Simulation summary

Compound & Symmetry & Functional & E$_f$ [eV/atom] \\
\hline
La$_2$Fe$_2$Si$_2$C & C2/m & r2SCAN & -0.51 \\